Calculated properties

Within r2SCAN, an In atom (neighbours O at 2.06, 2.08, 2.11, 2.11 and 2.25 Å; nearest metal In at 3.20 Å; 5.09 Å from the defect) at an O vacancy (charge +1; the missing O was bonded to 3 In and 1 Ga; nearest metals Ga at 1.9 Å, In at 2.3 Å, In at 2.5 Å, In at 2.8 Å and In at 3.5 Å) in amorphous indium gallium zinc oxide with an atomic ratio of In:Ga:Zn = 10:1:1 (remark: a learned potential made the glass; this form is never the stable one in HSE06) is found to have a s contribution to the local spin moment in the PAW sphere of 0.004 electrons, a np↑ − np↓ within the atomic PAW sphere of 0.003 electrons and a net spin of d character in the atom's projector augmented-wave sphere of 0.001 electrons.
Within LAK on r²SCAN geometries, a Zn atom (neighbours O at 1.87 and 1.98 Å; nearest metal Ga at 2.96 Å; 1.67 Å from the defect) with the most spin in its sphere at an O vacancy (charge +1; the missing O was bonded to 2 In, 1 Ga and 1 Zn; nearest metals Zn at 1.7 Å, Ga at 1.9 Å, In at 2.3 Å, In at 2.7 Å and Zn at 3.8 Å) in low-density a-InGaZnO4 (ρ = 5.53 g/cm³) (remark: a learned potential made the glass; this form is never the stable one in HSE06) is found to have a s contribution to the local spin moment in the PAW sphere of 0.101 electrons, a np↑ − np↓ within the atomic PAW sphere of 0.075 electrons and a net spin of d character in the atom's projector augmented-wave sphere of -0.010 electrons.
Within LAK on r²SCAN geometries, an H atom (neighbours Ga at 1.62 Å (which has 3 O), Ga at 1.84 Å (3 O); nearest O at 2.83 and 2.90 Å) at an O vacancy holding one H (charge 0; as H on metal; the missing O was bonded to 2 Ga and 1 Zn; nearest metals Ga at 1.8 Å, Ga at 1.9 Å, Zn at 2.6 Å, Ga at 3.5 Å and Zn at 3.6 Å) in amorphous In-Ga-Zn oxide (In:Ga:Zn = 1:3:2) (remark: a learned potential made the glass; this form is never the stable one in HSE06) is found to have a s contribution to the local spin moment in the PAW sphere of 0.000 electrons.
A Zn atom (neighbours O at 1.88, 1.99, 2.04 and 2.13 Å; nearest metal Zn at 2.75 Å; 5.11 Å from the defect) at an O vacancy (charge +1; the missing O was bonded to 2 Ga and 1 Zn; nearest metals Zn at 1.9 Å, Ga at 2.1 Å, Ga at 2.3 Å, Ga at 3.2 Å and Zn at 3.2 Å) in gallium zinc oxide (amorphous, 1 Ga per 1 Zn) was studied in r2SCAN (remark: a learned potential made the glass; it may ionize in a larger cell; this form is never the stable one in HSE06), where its s contribution to the local spin moment in the PAW sphere equals 0.005 electrons, its np↑ − np↓ within the atomic PAW sphere equals 0.002 electrons and its net spin of d character in the atom's projector augmented-wave sphere equals 0.002 electrons.
An In atom (neighbours O at 2.13, 2.17, 2.23, 2.25, 2.27 and 2.29 Å; nearest metal Ga at 3.16 Å; 5.07 Å from the defect) at an O vacancy (charge +1; the missing O was bonded to 1 In, 2 Ga and 1 Zn; nearest metals In at 2.0 Å, Ga at 2.0 Å, Zn at 2.5 Å, Ga at 2.5 Å and Ga at 3.5 Å) in amorphous indium gallium zinc oxide with an atomic ratio of In:Ga:Zn = 3:2:1 was studied in LAK on r²SCAN geometries (remark: a learned potential made the glass; this form is never the stable one in HSE06), where its s contribution to the local spin moment in the PAW sphere equals 0.001 electrons, its np↑ − np↓ within the atomic PAW sphere equals 0.000 electrons and its net spin of d character in the atom's projector augmented-wave sphere equals 0.000 electrons.
Within LAK on r²SCAN geometries, a Zn atom (neighbours O at 1.92, 1.93 and 1.97 Å; nearest metal Zn at 2.61 Å; 1.98 Å from the defect) at an O vacancy (charge +1; the missing O was bonded to 1 In, 1 Ga and 2 Zn; nearest metals Zn at 1.7 Å, Zn at 2.0 Å, In at 2.3 Å, Ga at 2.9 Å and Ga at 3.7 Å) in amorphous indium gallium zinc oxide with an atomic ratio of In:Ga:Zn = 1:1:2 (remark: a learned potential made the glass; this form is never the stable one in HSE06) is found to have a s contribution to the local spin moment in the PAW sphere of 0.030 electrons, a np↑ − np↓ within the atomic PAW sphere of 0.043 electrons and a net spin of d character in the atom's projector augmented-wave sphere of 0.014 electrons.
A Ga atom (neighbours O at 1.79, 1.82 and 1.83 Å; nearest metal Ga at 2.87 Å; 2.15 Å from the defect) at an O vacancy holding one H (charge 0; as H on metal; the missing O was bonded to 2 Ga and 1 Zn; nearest metals Zn at 1.6 Å, Ga at 1.9 Å, Ga at 2.2 Å, Zn at 3.3 Å and Zn at 3.6 Å) in amorphous Ga-Zn oxide (Ga:Zn = 2:1) was studied in r2SCAN (remark: a learned potential made the glass; this form is never the stable one in HSE06), where its s contribution to the local spin moment in the PAW sphere equals 0.020 electrons, its np↑ − np↓ within the atomic PAW sphere equals 0.058 electrons and its net spin of d character in the atom's projector augmented-wave sphere equals 0.019 electrons.
An O atom (neighbours Ga at 1.81 Å (which has 3 O), Ga at 2.08 Å (5 O), In at 2.28 Å (6 O), In at 2.62 Å (6 O); 2.88 Å from the defect) at an O vacancy (charge +1; the missing O was bonded to 2 In and 1 Ga; nearest metals Ga at 1.8 Å, In at 2.2 Å, In at 2.6 Å, In at 3.2 Å and In at 3.4 Å) in indium gallium oxide (amorphous, 2 In per 1 Ga) was studied in HSE06 on r²SCAN geometries (remark: a learned potential made the glass; it may ionize in a larger cell; this form is never the stable one in HSE06), where its s contribution to the local spin moment in the PAW sphere equals 0.005 electrons and its np↑ − np↓ within the atomic PAW sphere equals 0.049 electrons.
An In atom (neighbours O at 2.09, 2.11, 2.13, 2.17 and 2.22 Å; nearest metal Ga at 3.08 Å; 2.53 Å from the defect) at an O vacancy (charge +1; the missing O was bonded to 1 In and 3 Ga; nearest metals Ga at 1.8 Å, Ga at 2.1 Å, Ga at 2.5 Å, In at 2.5 Å and Ga at 3.2 Å) in amorphous indium gallium zinc oxide with an atomic ratio of In:Ga:Zn = 1:4:1 was studied in HSE06 on r²SCAN geometries (remark: a learned potential made the glass; this form is never the stable one in HSE06), where its s contribution to the local spin moment in the PAW sphere equals 0.001 electrons, its np↑ − np↓ within the atomic PAW sphere equals -0.001 electrons and its net spin of d character in the atom's projector augmented-wave sphere equals 0.000 electrons.
Within r2SCAN, an O atom (neighbours Zn at 1.90 Å (which has 2 O), Zn at 2.08 Å (4 O), Zn at 2.12 Å (4 O), Zn at 2.18 Å (4 O), Zn at 2.23 Å (5 O); 3.05 Å from the defect) at an O vacancy (charge +1; the missing O was bonded to 1 Ga and 3 Zn; nearest metals Zn at 1.7 Å, Zn at 2.0 Å, Zn at 2.6 Å, Ga at 2.7 Å and Ga at 3.4 Å) in amorphous indium gallium zinc oxide with an atomic ratio of In:Ga:Zn = 1:3:6 (remark: a learned potential made the glass; this form is never the stable one in HSE06) is found to have a s contribution to the local spin moment in the PAW sphere of 0.005 electrons and a np↑ − np↓ within the atomic PAW sphere of 0.054 electrons.
Within HSE06 on r²SCAN geometries, an H atom (nearest O at 0.978 and 2.61 Å; its O has Ga at 1.89 Å (which has 4 O), Ga at 2.11 Å (5 O)) at interstitial H (charge 0; as a hydroxyl; nearest metals Ga at 2.4 Å, Ga at 2.6 Å, Ga at 2.6 Å, Ga at 3.2 Å and Ga at 3.2 Å) in amorphous Ga2O3 (remark: a learned potential made the glass; this form is never the stable one in HSE06) is found to have a s contribution to the local spin moment in the PAW sphere of -0.003 electrons.
Within HSE06 on r²SCAN geometries, a Ga atom (neighbours O at 1.83, 1.85 and 1.92 Å; nearest metal Ga at 2.79 Å; 1.84 Å from the defect) with the most spin in its sphere at an O vacancy holding one H (charge 0; as H on metal; the missing O was bonded to 2 Ga and 1 Zn; nearest metals Ga at 1.6 Å, Ga at 1.8 Å, Zn at 2.2 Å, Ga at 2.9 Å and Ga at 3.1 Å) in gallium zinc oxide (amorphous, 5 Ga per 1 Zn) (remark: a learned potential made the glass; it may ionize in a larger cell; this form is never the stable one in HSE06) is found to have a s contribution to the local spin moment in the PAW sphere of 0.158 electrons, a np↑ − np↓ within the atomic PAW sphere of 0.115 electrons and a net spin of d character in the atom's projector augmented-wave sphere of 0.009 electrons.